α-Al2O3 in R-3c, rhombohedral, Au interstitial (Au_i), charge 0, spin 1/2, about C1 symmetry, nucleus: Al with 5 O at 1.77 to 1.99 Å, 2.41 Å from the atom with the most spin
functional: DD-PBE0 on HSE06 geometries
remark: this charge is never the stable one
net spin on the atom (in its Voronoi cell): 0.037 electrons

(101) surface of α-cristobalite SiO2 with 4.9 Q³ silanols/nm², band of the Si-O stretch of O bonded to Hf and Si (mixed with the Hf-O stretch of O bonded to Hf and Si; one mode per cell) at the reacting site before the step O-HfBr3* + NH3 → O-HfBr2(NH2)* + HBr (earlier: HfBr4 binds at O-H and loses Br as HBr), 1.6 nm² supercell
functional: rev-vdW-DF2
mean length of the stretching bonds: 1.632 Å

La-doped tetragonal (P42/nmc) Hf0.25Zr0.75O2 with La on 6.25% of cation sites and compensating vacancies on 1.56% of O sites, fully relaxed, single Zr23Hf7La2O63 SQS
functional: r2SCAN+rVV10
remark: not checked against measurements
mean optical permittivity: 4.97

amorphous In-Ga-Zn oxide (In:Ga:Zn = 2:1:3), In atom (neighbours O at 2.06, 2.07, 2.24, 2.25 and 2.42 Å; H at 1.95 Å; nearest metal In at 3.12 Å; 1.95 Å from the defect) at an O vacancy holding two H (charge +2; as one H on metal and a hydroxyl; the missing O was bonded to 2 In and 2 Zn; nearest metals In at 2.1 Å, In at 2.2 Å, Zn at 2.6 Å, Zn at 3.1 Å and Zn at 3.2 Å)
functional: LAK on r2SCAN geometries
remark: such values missed their lab check, which had only other elements; a learned potential made the glass
quadrupole coupling C_Q of ¹¹⁵In: 275 MHz
field-gradient asymmetry η: 0.26

HCOOH* on hfac-precovered Ir(211) (1.6 hfac/nm²), 1.82 nm² cell, hfac: hexafluoroacetylacetonate
functional: r2SCAN+rVV10//rev-vdW-DF2
remark: the same calculation in rev-vdW-DF2 missed its lab check on clean surfaces; the clean surface's cell may differ in width
change in adsorption energy from the clean surface (positive if weaker): -0.36 eV

Sb monomer at a close-packed step on Nb(110)
functional: transition-state theory on RPBE with PBEsol's prefactor
remark: the same calculation in r2SCAN+rVV10 missed its lab check on barriers; the slab's magnetism may be an artefact
rate per path of hopping on the terrace (25 °C): 9.7e+06 s⁻¹
rate per path of hopping on the terrace (100 °C): 1.1e+08 s⁻¹
rate per path of hopping on the terrace (250 °C): 1.8e+09 s⁻¹
rate per path of hopping on the terrace (400 °C): 8.2e+09 s⁻¹

a single Mg adatom on Ti(0001)
functional: RPBE
remark: the same calculation in r2SCAN+rVV10 missed its lab check on metal adatoms
adsorption energy from the free atom (negative if bound): -1.636 eV

amorphous indium zinc oxide with an atomic In:Zn ratio of 2:1, In atom (bonded to 5 O; to 6 O without the defect; 3.92 Å from the defect) at an O vacancy holding one H (charge +1; as H on metal; the missing O was bonded to 3 In and 1 Zn; nearest metals In at 1.9 Å, In at 2.3 Å, In at 2.3 Å, Zn at 2.7 Å and In at 3.3 Å)
functional: LAK on r2SCAN geometries
remark: such values missed their lab check, which had only other elements; a learned potential made the glass
quadrupole coupling C_Q of ¹¹⁵In: -280 MHz

amorphous In-Ga-Zn oxide (In:Ga:Zn = 1:1:4), O atom (bonded to 1 Ga and 2 Zn at 1.81 to 1.91 Å), defect-free, quenched sample 6
functional: HSE06 on r2SCAN geometries
remark: such values missed their lab check; a learned potential made the glass
quadrupole coupling C_Q of ¹⁷O: 5.01 MHz

wurtzite BeO, B incorporated on the Be sublattice (B_Be), net magnetization 0 μB (q = -1), 1 μB (q = -2)
functional: HISS
remark: it has rearranged away from the named sites; one charge is never the lowest (negative U); from an extrapolated curve; such values missed their lab check
relaxation energy (charge -2, from the geometry of charge -1): 4.34 eV

IrO2 in P42/mnm, tetragonal, Ar interstitial migration, highest TS for [001] diffusion, Ar coordination: 8 O + 4 Ir
functional: r2SCAN
remark: rough, from a coarse k-mesh
relaxation volume: 10.2 Å³

diffusion of the interstitial B in bulk fluorite NiSi2
functional: RPBE
remark: not checked against measurements; some host atoms leave their sites in the lowest form
migration barrier: 0.18 eV

Y substituting for Hf at the (011) twin boundary in monoclinic HfO2, charge -1, one solute atom per 1.13 nm²
functional: r2SCAN
remark: not checked against measurements; no finite-size charge correction; the two grains differ in potential
segregation energy from a substitutional site in bulk HfO2 (negative if bound) (most stable site): -0.93 eV

rutile (TiO2), Cr incorporated on the Ti sublattice (Cr_Ti), charge +2, atom: Ti with 6 O at 1.84 to 2.22 Å, 3.6 Å from the defect
functional: r2SCAN ΔSCF
remark: such values missed their lab check, which had only other elements
core-level Ti 2p binding-energy shift (relative to the perfect crystal): -0.13 eV
initial-state part of the Ti 2p shift (relative to the perfect crystal): -0.19 eV
final-state (screening) part of the Ti 2p shift (relative to the perfect crystal): 0.06 eV

AlF3, primary F recoil, α-AlF3, 2-fold coordinated by Al, 176-atom supercell at 0 K, recoil along [0.76 0.24 -1 0.91], 28° from the nearest bond direction, impact parameter 0.7 Å to the F atom 5.0 Å ahead, single trajectory at 46.9 eV recoil energy
functional: r2SCAN molecular dynamics
distance of the struck atom from its site (at 30.23 fs): 2.35 Å
distance of the struck atom from its site (at 45.3 fs): 2.97 Å
distance of the struck atom from its site (at 68.39 fs): 3.39 Å
distance of the struck atom from its site (at 101.51 fs): 3.63 Å
distance of the struck atom from its site (at 152.03 fs): 3.66 Å
distance of the struck atom from its site (at 228.01 fs): 4.22 Å

N on O's site near the interface of amorphous SiO2 on amorphous InGaZnO4, 5.5 Å into the amorphous SiO2 from interface 1, at a site bonded to 2 Si
functional: HSE06
remark: one site in one model; a metastable level; not converged with the cell's size; this method missed its lab check; includes rebonding
vertical level above valence band of amorphous InGaZnO4 (charge +2 to +1): 3.40 eV
relaxation energy after the vertical transition (charge +2 to +1): 1.80 eV
mass-weighted displacement ΔQ between the charge states (+2/+1): 9.1 amu^½ Å

amorphous In-Ga oxide (In:Ga = 3:1), In atom (neighbours O at 2.05, 2.10, 2.11, 2.12 and 2.32 Å; nearest metal In at 3.08 Å; 2.45 Å from the defect) at an O vacancy (charge +2; the missing O was bonded to 2 In and 1 Ga; nearest metals Ga at 2.3 Å, In at 2.5 Å, In at 2.5 Å, Ga at 2.6 Å and In at 2.9 Å)
functional: r2SCAN
remark: such values missed their lab check, which had only other elements; a learned potential made the glass
quadrupole coupling C_Q of ¹¹⁵In: 351 MHz
field-gradient asymmetry η: 0.66

amorphous indium zinc oxide with an atomic In:Zn ratio of 1:3, O atom (neighbours Zn at 1.87 Å (which has 4 O), Zn at 1.88 Å (4 O), Zn at 1.93 Å (4 O); 2.94 Å from the defect) at an O vacancy (charge 0; the missing O was bonded to 2 In and 1 Zn; nearest metals In at 2.0 Å, In at 2.1 Å, Zn at 2.6 Å, Zn at 2.8 Å and Zn at 3.4 Å), broadening of 1 eV, energy axis shifted so the ZnO peak matches experiment
functional: r2SCAN with half a core hole
remark: not checked against measurements; a learned potential made the glass; it may ionize in a larger cell
peak cross-section of the O K-edge absorption (1st of 4 peaks): 1.08 Mb
peak cross-section of the O K-edge absorption (2nd of 4 peaks): 0.90 Mb
peak cross-section of the O K-edge absorption (3rd of 4 peaks): 0.69 Mb
peak cross-section of the O K-edge absorption (4th of 4 peaks): 0.59 Mb

Ta60Al15C25 in the amorphous state, melt-and-quench method
functional: PBEsol
remark: a learned potential made the glass
density: 13.1 g/cm³

surface-fluorinated monoclinic HfO2(-111) (F coverage: 18.3 atoms/nm²), reaction Hf* + 4 F* + 2 CF3COOH(g) → Hf vacancy + HfF2(CF3COO)2(g) + 2 HF(g) at a top Hf atom (originally bonded to 6 F; already out on the surface, 6.3 Å from its lattice site), reconstructed surface, 1.31 nm² cell
functional: r2SCAN+rVV10
remark: this method missed its lab check on which materials etch; the surface has many rebuilt forms, and lower ones may exist; the surface is metastable, as it has a lower form
overall reaction energy per atom removed: 2.96 eV

amorphous phase of GeSe2, one He atom, at the minimum-energy site of one simulation cell, centre 3.45 Å from the closest atom of the guest-free glass, closest contact He···Se = 3.47 Å
functional: PBE0-D3(BJ) on r2SCAN+rVV10 geometries
remark: not checked against measurements; a learned potential made the glass
solution energy (from the free gas, negative if bound): -0.03 eV

the reaction SiClI2* → SiI2* + Cl* on Sc/Si-terminated ScSi(010) (axes c < a < b)
functional: harmonic transition-state theory on RPBE//rev-vdW-DF2
remark: a reactant or product has no intact minimum; further bonds break past the saddle
log10 of the forward rate constant in s⁻¹ (200 °C): 7.3
log10 of the forward rate constant in s⁻¹ (300 °C): 8.2
log10 of the forward rate constant in s⁻¹ (400 °C): 8.8

amorphous oxide with a metal composition of In:Ga:Zn = 2:1:2, In atom (with a share of the trapped electrons; neighbours O at 2.22, 2.26, 2.32 and 2.35 Å; nearest metal Zn at 2.97 Å; 1.72 Å from the defect) at an O vacancy (charge 0; the missing O was bonded to 3 In and 1 Zn; nearest metals In at 1.7 Å, Zn at 1.8 Å, In at 2.1 Å, In at 2.6 Å and Zn at 3.5 Å)
functional: LAK on r2SCAN geometries
remark: such values missed their lab check, which had only other elements; a learned potential made the glass
quadrupole coupling C_Q of ¹¹⁵In: -192 MHz
field-gradient asymmetry η: 0.60

capacitor at V = 0 (film: wurtzite AlN (0001), both electrodes: RuO2 (101) with O termination), 8 cation planes thick, rutile RuO2 strained to fit the film, single domain, polarized from bottom to top, with one N vacancy in the outermost layer at the bottom interface, one per 50 Å², neutral cell, planes counted from the interface that the polarization points away from
functional: r2SCAN+rVV10
remark: not checked against measurements; an electrode reconstructed; the defect may be spread over several sites
density of states at the Fermi level in cation plane 1: 0.0071 per eV per cation
density of states at the Fermi level in cation plane 2: 0.00091 per eV per cation
density of states at the Fermi level in cation plane 3: 0.00011 per eV per cation
density of states at the Fermi level in cation plane 4: 1.6e-05 per eV per cation
density of states at the Fermi level in cation plane 5: 3.6e-05 per eV per cation
density of states at the Fermi level in cation plane 6: 0.00025 per eV per cation